Computed values

* K2MnHgCl6 (P-1), (110) surface, 3.6 Å film: r2SCAN meta-GGA (remark: not the ground state) magnetic moment 0.50 μB/atom
* BaMgCu2 (P6_3/mmc, No. 194), Ag dopant on a Cu site, 1 in every 16 substituted: optB86b-vdW density of states within about 0.4 eV of the Fermi level 0.525 states/eV per atom
* Ti2WMoC4 (R3m): PET-OMat-S (machine-learned potential) elastic constant C44 166.3 GPa, Poisson's ratio (Hill average) 0.266, longitudinal speed of sound in a polycrystal 7.753 km/s, transverse speed of sound in a polycrystal 4.380 km/s, elastic Debye temperature 666.2 K
* VMo2CrO6 (R3, No. 146), neutral Mo self-interstitial, supercell size: 40 atoms, reference: pure elements: DFT-LDA (remark: doubtful: it includes the strain energy of another functional's geometry) formation energy 2.03 eV
* Ir3Ni (P4/mmm), neutral Ni vacancy, 32-atom cell, Ir-rich: HSE06 hybrid DFT (remark: doubtful: it includes the strain energy of another functional's geometry) formation energy 2.15 eV
* V2Ru(11-20) (P-3m1, No. 164), 8.4 Å thick film: HSE06 hybrid DFT work function 4.76 eV
* V2Au (Fmmm, No. 69): r2SCAN meta-GGA volume 14.6 Å³/atom
* Cu3AuAg2Zn8 (Pm, No. 6): PET-OMat-S (machine-learned potential) formation energy -0.06 eV/atom
* MgPbSe2(11-20) (R3m, No. 160), 6.0 Å thick film: r2SCAN meta-GGA surface energy 0.41 J/m2
* K2NaGaAs2, (010)-oriented slab, approx. thickness 7 Å, Cs instead of the outermost K: HSE06 hybrid DFT calculated band gap 0.94 eV
* CdGa4O7 (C2/c, No. 15), neutral O self-interstitial, supercell size: 24 atoms, reference: pure elements: r2SCAN meta-GGA formation energy 1.71 eV
* Hf5Mn4Ru (P4/mmm), (110) surface, 8.9 Å film: GGA-PBEsol work function 4.42 eV
* Pb2STe (P1, No. 1), P dopant on a S site (site 2 of 3), 1 in every 6 substituted: GGA-PBEsol substitution energy 1.59 eV
* MnPd5As (P4/mmm, No. 123), neutral Pd vacancy (11-fold site), supercell of 28 atoms: PBEsol+DMFT largest lasting moment of a d shell in the paramagnet 4.257 μB, largest instantaneous moment of a d shell 4.319 μB
* CoNi3Pt4Se16 (P1, No. 1): rVV10 volume 20.4 Å³/atom
* Ti4InC2P (P-6m2), (11-20) surface, 4.7 Å film: GGA-PBEsol work function 3.95 eV